ThSe (Pm-3m): theory against experiment

### Bulk modulus
| source | value | notes |
|---|---|---|
| DFT-r2SCAN | 100 GPa | calculated |
| lab | 149 GPa | 8-coordinate, high-pressure phase |